hexagonal BiSe<sub>2</sub>Ti [P-6m2, hexagonal] was studied in r2SCAN meta-GGA, where its formation energy from the elements equals -0.9 eV/atom.
Within r2SCAN meta-GGA, F substituting for O (next to 2 Cu) in Ca2CuO3 [Immm] (1 in 15) is found to have a lattice parameter a of 3.242 Å, a cell parameter along the b axis of 3.830 Å, a c-axis lattice parameter of 12.11 Å, a mean dopant–neighbour distance over the 2 closest atoms of 2.017 Å and an atomic volume change ΔΩ/Ω<sub>0</sub> of 1.126 %.
As measured, bulk ZnMoO4 (wolframite, P2/c) has a band gap of 3.22 eV. The (110) surface of ZnMoO4 [P2/c] (3.6 Å film) was studied in HSE06 hybrid DFT, where its calculated VBM–CBM gap equals 4.9 eV.
Within HSEsol, the (100) facet of tetragonal CoGe<sub>2</sub>Hf<sub>2</sub> [P4/mbm, tetragonal] (9.3 Å slab) is found to have an electronic density of states near the Fermi level (within about 0.2 eV) of 0.273 states/eV per atom.
Within DFT (PBEsol), Pd4AuSn [C2/m] is found to have an atomic volume of 16 Å^3/atom.
monoclinic Fe<sub>3</sub>NiPt<sub>2</sub> [C2/m, monoclinic] was studied in PET-OMat-S (machine-learned potential), where its atomic volume equals 13 Å^3/atom.
As measured, In0.5Al0.5N (alloy, wurtzite, P63mc) has an optical gap of 2.56 eV (film, sputtered on sapphire, degenerate n-type 10^20-10^21 cm-3, Burstein-Moss shifted). Within r2SCAN+D4, a neutral vacancy on the In sublattice (site 3 of 3) in monoclinic ordered In<sub>0.5</sub>Al<sub>0.5</sub>N [Cm, monoclinic] (calculated in a cell of 32 atoms) is found to have a calculated width of the largest electronic gap close to E<sub>F</sub> of 0.491 eV and a calculated energy gap between occupied and unoccupied states of 0.491 eV.
orthorhombic CdMg<sub>2</sub>O<sub>3</sub> [Cmc2<sub>1</sub>, orthorhombic] was studied in CAM-B3LYP, where its calculated VBM–CBM gap equals 6.2 eV.
Within HISS, the (100) facet of tetragonal Au<sub>2</sub>GaLaSi [P4/nmm, tetragonal] (8.7 Å slab) is found to have an electronic density of states near the Fermi level (within about 0.2 eV) of 0.457 states/eV per atom.
Within HSE06 hybrid DFT, a neutral vacancy on the Y sublattice in orthorhombic AlIrNiY<sub>2</sub> [Imm2, orthorhombic] (calculated in a cell of 30 atoms) is found to have an electronic density of states near the Fermi level (within about 0.4 eV) of 0.502 states/eV per atom.
A P-for-S substitution in monoclinic Mg<sub>6</sub>SSe<sub>5</sub> [C2/m, monoclinic] (1-in-4 replacement) was studied in HSE06 hybrid DFT, where its calculated width of the largest electronic gap close to E<sub>F</sub> equals 2.372 eV and its calculated energy gap between occupied and unoccupied states equals 0.000 eV.
Within DFT-LDA, orthorhombic ordered AlAs<sub>0.5</sub>Sb<sub>0.5</sub> [Pmc2<sub>1</sub>, orthorhombic] is found to have a calculated width of the largest electronic gap close to E<sub>F</sub> of 0.889 eV and a calculated energy gap between occupied and unoccupied states of 0.889 eV.